First-principles data

According to PBEsol, Ni3Ga4 in C2/m (+3% shear strain between [010] and [100]) has a calculated band-gap energy of 0.00 eV.